{"formula": "Ni5SnO4(BO3)2", "sg": "Pnma", "xc": "r2SCAN+U", "shear modulus [GPa]": 83, "Young's modulus [GPa]": 215}